Compound; Symmetry; Functional; Nearest neighbours (Al–S) [Å]; Nearest neighbours (Zn–S) [Å]; Nearest neighbours (Al–Se) [Å]
Al2ZnSe3S; P1, no. 1; r2SCAN; 2.27; 2.36; 2.39